[dielectric-dependent r2SCAN hybrid on r2SCAN geometries] Si (Fd-3m), interstitial Al at the Frank partial of vacancy type, Burgers vector 1/3⟨111⟩, line along ⟨110⟩, fault plane (111), core structure: 5/7 ring, with every atom fourfold, one defect per 15.4 Å of line (remark: the same calculation in r2SCAN missed its lab check): segregation energy from the bulk (charge state +1) to the dislocation core (charge state 0), Fermi level at mid-gap, sign chosen so that positive means attraction = 1.67 eV